Ga3AlP4 in I-42m | r²SCAN | static permittivity that screens a point charge: 10.9